interstitial H near the interface of SiO2 on the polar faces of Al0.25Ga0.75N, 2.4 Å into the amorphous SiO2 from interface 2, the N face, (000-1), of Al0.25Ga0.75N against SiO2, bonded to 1 O at charge +1, bonded to 1 Ga at charge -1 by HSE06 (remark: one site in one model; shallow levels aren't counted; its depth differs with its charge) => stable charge state q at EF = EV (Al0.25Ga0.75N) 1 e, stable charge q at the Al0.25Ga0.75N conduction-band edge Fermi level position -1 e
interfacial N dangling bond backed by two Ga and one Al, with F added, in Si3N4 on the polar faces of Al0.25Ga0.75N, 1.1 Å inside Al0.25Ga0.75N from interface 2, Si3N4/Al0.25Ga0.75N on the (000-1) N face by HISS (remark: one site in one model; shallow levels aren't counted; a lower structure may be missing; the passivant doesn't stay bonded at the defect; the defect moves or rebonds away from this site; the carrier is trapped on other atoms nearby) => stable charge state q at EF = EV (Al0.25Ga0.75N) 4 e, stable charge q at the Al0.25Ga0.75N conduction-band edge Fermi level position -2 e